MoReS4, neutral point defect Mo_Re (site 2 of 2) in a sheet, 36-atom cell; HSE06 hybrid DFT (remark: doubtful: a missing or small moment may come from starting with too little spin, or none); work function 4.56 eV
ThSb in Pm-3m, (110) surface, 16.2 Å film; v2-sregTM; work function 3.62 eV